According to LDA, a two-dimensional crystal of monoclinic TaPtSe₃Te in Cm, monoclinic (number of layers: 1) (remark: doubtful: it includes the strain energy of another functional's geometry) has an enthalpy of formation of -0.40 eV per atom.
At the GGA-PBEsol level, a neutral N-site vacancy (3-fold site) in monoclinic LiSr₂Fe₂N₃ in C2/c, monoclinic (32-atom host supercell) shows a density of electronic states g(E) within roughly 0.4 eV on either side of the Fermi level of 0.469 states/eV per atom, a degree of spin polarisation around E_F of 1.59 %, a net magnetic moment of the simulation cell (spin only) of 0.143 Bohr magnetons and a largest local magnetic moment (spin contribution) of 1.644 Bohr magnetons.
According to HSEsol, the Hf₂AlN MAX phase(10-10) surface (13.7 Å thick film) (remark: doubtful: it includes the strain energy of another functional's geometry) has a γ_surf of 2.77 J m-2.
According to r²SCAN, a neutral Sn-site vacancy in 312 MAX phase Hf₃C₂Sn (36-atom host supercell) has a density of electronic states g(E) within roughly 0.4 eV on either side of the Fermi level of 0.312 states/eV per atom.
At the r²SCAN level, a neutral C-on-Si antisite (site 2 of 2) in trigonal TiMoSi₂C₄ in P3m1, trigonal (32-atom host supercell) shows a density of electronic states g(E) within roughly 0.4 eV on either side of the Fermi level of 0.337 states/eV per atom.
According to HSE06, orthorhombic NaLi₃Po₄Se₄S₄ in C222, orthorhombic (remark: doubtful: it includes the strain energy of another functional's geometry) has an enthalpy of formation of -0.49 eV per atom.
According to r²SCAN, P substituting for N in La3NTe3 in C2/m (1 in 4) (remark: doubtful) has a ΔE_sub of 2.08 eV.
At the GGA-PBEsol level, Hf4InN in P2/m shows a modulus of rigidity (Hill average) of 64.94 GPa, a VRH-averaged elastic modulus E of 168.5 GPa and a VRH Poisson's ratio of 0.297.
According to MACE-MPA-0+D3(BJ) (machine-learned potential), N substituting for O (next to 1 Cd and 5 Mg) in Mg3CdO4 in Cmmm (1 in 16) has a ΔE_sub of 4.65 eV.
At the GGA-PBEsol level, neutral interstitial H in trigonal Hf₆CN in P-31c, trigonal (32-atom host supercell) shows a density of electronic states g(E) within roughly 0.4 eV on either side of the Fermi level of 0.690 states/eV per atom.
At the MS-PBEl level, monoclinic Ag₄Zn₂Ga₅ in C2/m, monoclinic shows a density of electronic states g(E) within roughly 0.4 eV on either side of the Fermi level of 0.303 states/eV per atom.
According to GGA-PBEsol, a neutral Zn-on-Mg antisite in tetragonal MgTiZn₆ in P4/mmm, tetragonal (32-atom host supercell) has a density of electronic states g(E) within roughly 0.4 eV on either side of the Fermi level of 0.538 states/eV per atom.
At the HISS level, a neutral Fe-site vacancy (site 3 of 3) in orthorhombic Fe₅Pt₂Ni in Pbam, orthorhombic (32-atom host supercell) shows a density of electronic states g(E) within roughly 0.4 eV on either side of the Fermi level of 0.265 states/eV per atom, a degree of spin polarisation around E_F of -39.04 %, a net magnetic moment of the simulation cell (spin only) of 65.82 Bohr magnetons and a largest local magnetic moment (spin contribution) of 3.421 Bohr magnetons.
At the r²SCAN level, the hexagonal Mn₂Ge(10-10) surface in P-62m, hexagonal (16.7 Å thick film) shows an E_vac − E_F of 4.16 eV.
According to r²SCAN, the (001) surface of NpSi in Cmcm (10.2 Å film) has a density of electronic states g(E) within roughly 0.2 eV on either side of the Fermi level of 1.722 states/eV per atom.
At the optB86b-vdW level, a C atom occupying a N lattice site (site 6 of 6) in triclinic BaWN₃ in P1, triclinic (C doping level: 16.7%) (remark: doubtful: the moment doesn't fit the electron count, so bands are partly filled on this k-mesh) shows a computed largest energy gap near the Fermi level of 0.229 eV and a computed HOMO-LUMO gap of 0.000 eV.
At the r²SCAN level, a (100)-oriented film of CsK₂Au₂ (film thickness ~10 Å, plane indexed on the ordered lattice, Na replacing the outermost K atoms) shows an E_vac − E_F of 2.45 eV.
At the HSE06 level, orthorhombic K₂CuNbS₄ in Fddd, orthorhombic shows a computed minimum direct band gap of 3.204 eV.
According to HISS, the (100) surface of CoCu2Al4 in C2/m (12.5 Å film) (remark: doubtful: it includes the strain energy of another functional's geometry) has a γ_surf of 1.10 J m-2.
At the r²SCAN level, tetragonal VW₃Pd₂ in P4mm, tetragonal shows a bulk modulus of 256 GPa.
According to GGA-PBEsol, Pd2AuIn2 in P4/mbm has an atomic volume of 17.8 Å3/atom.
At the GGA-PBEsol level, a (10-10)-oriented film of CrRh₂ (≈12 Å thick, Rh → Ru substitution at the outermost Rh sites) shows a net magnetic moment μ of 0.23 μB per atom.
According to GGA-PBEsol, the tetragonal SrZn₂Ge₂(100) surface in P4/nmm, tetragonal (6.5 Å thick film) (remark: doubtful) has a density of electronic states g(E) within roughly 0.2 eV on either side of the Fermi level of 0.420 states/eV per atom.
According to r²SCAN, Ca2Ir4Ga3Sn in P-4m2 has a lattice constant a of 4.284 angstrom and a c of 10.35 angstrom.